Simulation summary

PBEsol run on layered hexagonal MgMoN2, lutetium dopant on a molybdenum site, 1/8 substitution (remark: doubtful) finished: net spin moment of the cell = 0.440 μB, largest spin moment on one atom = 0.067 μB